Simulation summary

Y8Si5C in I-4, +2.4% biaxial strain in the (001) plane by HSE06 hybrid DFT -> average volume per atom 24.1 Å³/atom
lithium ruthenium bromide LiRuBr4 in #82 by r2SCAN meta-GGA (remark: doubtful) -> directionally averaged hole effective mass (harmonic mean) 3.187 m_e
Cs3ClBr2 in Immm by r2SCAN meta-GGA -> average volume per atom 46.9 Å³/atom
magnesium mercury zinc selenide MgHgZnSe3 in #156, -1% (11-20) biaxial strain by PET-MAD-S 1.6 (machine-learned potential) -> elastic strain energy 1.252 meV atom⁻¹, average in-plane stress (tensile positive) -0.805 GPa
thallium lead iodide Tl2PbI4 in #12 by GW (G0W0@HSE06) -> calculated VBM–CBM gap 3.16 eV
Mg2Rh intermetallic in #15 by PET-OMAD-S (machine-learned potential) -> modulus of rigidity (Hill average) 27.35 GPa, Young's modulus E in the Hill approximation 74.17 GPa, Poisson's ratio (Hill) 0.356, isotropic aggregate V_P 4.865 km/s, transverse sound velocity v_t of the polycrystalline aggregate 2.300 km/s, Θ_D (elastic) 304.4 K
niobium nickel germanide NbNiGe in #129 by PET-OMat-S (machine-learned potential) -> modulus of rigidity (Hill average) 84.09 GPa, Young's modulus E in the Hill approximation 218.8 GPa, elastic constant C11 261.7 GPa, elastic constant C12 144.5 GPa, elastic constant C13 134.7 GPa, elastic constant C33 298.9 GPa
ordered Sb2S1.5Se0.5Te in #160 by HSE06+D3(BJ) -> calculated VBM–CBM gap 0.37 eV
ZrPt2SSe5 in #156, uniaxial [0001] strain of +0.75% by r²SCAN+D3(BJ) -> average volume per atom 22.0 Å³/atom
CsClF6 in R-3 by SevenNet-l3i5 (machine-learned potential) -> elastic constant C44 6.48 GPa, Poisson's ratio (Hill) 0.315, isotropic aggregate V_P 2.438 km/s, transverse sound velocity v_t of the polycrystalline aggregate 1.268 km/s, Θ_D (elastic) 159.0 K
Rb2AuBr in Fm-3m by PBEsol+SOC -> directionally averaged hole effective mass (harmonic mean) 0.900 m_e
Ni2In3 intermetallic in #164 by MACE-MPA-0 (machine-learned potential) -> lowest optical-branch frequency at the BZ center (negative for an imaginary mode) 97.11 cm^-1
GeSi2 in Imma, -1% uniaxial strain along [010] by DFT (PBEsol) -> elastic strain energy 1.016 meV atom⁻¹, applied uniaxial stress (σ > 0 for tension) -1.524 GPa
ZrSnSi2CGe3 in #8 by DFT (PBEsol) -> lowest optical-branch frequency at the BZ center (negative for an imaginary mode) 59.83 cm^-1
Hg4SnGe3S4 in P3m1, on the lattice of Hg4SnPb3S4 by DFT-LDA -> calculated minimum vertical band gap 1.103 eV
ordered InSb0.5As0.5 in #122 by r2SCAN meta-GGA -> lowest optical-branch frequency at the BZ center (negative for an imaginary mode) 46.32 cm^-1, average κ_L at 300 K 12.70 W/m-K, phonon thermal conductivity perpendicular to the c-axis at 300 K 12.73 W/m-K, lattice thermal conductivity parallel to c (300 K) 12.65 W/m-K, orientation-averaged phonon thermal conductivity at 300 K for isotopically pure material 12.73 W/m-K